| Compound | Case | Functional | Remark | Result |
|---|---|---|---|---|
| amorphous Ta2O5 with 4.7 OH per nm² | reaction [C2H5O]* + MoCl5 → Cl* + [C2H5O]MoCl4 at a full inhibitor layer of ethanol (bound by EtOH + OH* → C2H5O* + H2O; 4.7 per nm²), less one molecule per cell,, 1.27 nm² cell | HSE06-D3(BJ)//r2SCAN+rVV10 | not checked against measurements; in the adsorbed product the ligand only bridges to the surface; one patch of a glass that a learned potential made; the slab has a lower form | ΔE, separated reactants → adsorbed products -1.36 eV |
| underdense amorphous InGaZnO4 of density 5.24 g/cm³ | O atom (bonded to 2 In, 1 Ga and 1 Zn; to 2 In and 1 Ga without the defect; 3.64 Å from the defect) at an O vacancy holding two H (charge +2; as one H on metal and a hydroxyl; the missing O was bonded to 2 Ga and 2 Zn; nearest metals Ga at 1.8 Å, Ga at 1.9 Å, Zn at 2.6 Å, Zn at 3.4 Å and Zn at 3.6 Å) | LAK on r2SCAN geometries | such values missed their lab check; a learned potential made the glass; includes a lasting rearrangement of the glass | NQCC C_Q for ¹⁷O -3.41 MHz |
| SiH3N(CH3)2 adsorbed on Ni-terminated δ-Ni2Si(100) (axes b < a < c) | - | rev-vdW-DF2 | this method missed its lab check; some starts fell apart, so it may be short-lived | adsorption energy, with more negative values meaning stronger binding -2.26 eV; formation energy (gas-phase reference states: CH4, NH3, SiH4, H2) -0.64 eV |
| aqueous cleavage of the Sn-O bond of Sn(OH)3-OIn(OH)2(H2O) (a cluster model of an oxide of In, Ga, Zn or Sn, such as IGZO or ITO) by HCl | 3 extra explicit H2O, [preassociated etchant] = 1 M, via initial coordination of the entering group to the metal | r2SCAN-D4/SMD//B3LYP-D4 | this method missed its lab check; the metal has fewer neighbors than in many solids, so may react far more easily than its film; the metal may hold too few waters; ωB97M-V's barriers on metals are below measured ones; forms with a further bridge, which can be much lower, were left out | Gibbs energy of activation at 25 °C taken as the largest increase from the reactants or any preceding minimum 60.7 kJ/mol; log10(k_Eyring/s⁻¹) per bond at 25 °C with 1 mol/L pre-associated etchant 2.2 |
| POF2⁺ formation from gas-phase POF3 (e⁻ + POF3 → POF2⁺ + F + 2e⁻) | - | PBE0-D3(BJ)//ωB97X-D3(BJ) | not checked against measurements | Eth (thermochemical, 0 K) 16.01 eV |
| CH2C* → CHC* + H* on the Si/Ti-terminated C54-TiSi2(131) surface (lattice parameters a < b < c) | - | optB88-vdW//rev-vdW-DF2 | the same calculation in rev-vdW-DF2 missed its lab check | activation energy from the adsorbed reactant 1.13 eV |
| HfO2/nitrided SiO2 on Si(001) | O atom (bonded to 2 Si at 1.64 to 1.69 Å with an angle of 144°; 3.4 Å from the defect's centre; 1.2 Å into the amorphous SiO2 from the Si/SiO2 interface at the channel's lower face) at a Si dangling bond (backed by three Si) (charge 0; spin moment 1 μB; 0.5 Å into the Si from the Si/SiO2 interface at the channel's lower face) in a stack | r2SCAN ΔSCF on HSE06 geometries | atoms' shifts narrowly missed their lab check; one small model of the interface; the mean of any spin-split line | change in the same atom's O 1s binding energy on introducing the defect -0.01 eV |
| H2S on 4H-polytype SiC(0001) whose top Si atoms each carry one H | molecular adsorption, coverage 1.02 nm⁻² | ωB97M-V//r2SCAN+rVV10 | not checked against measurements | Ead (negative values indicate attraction to the surface) -0.14 eV |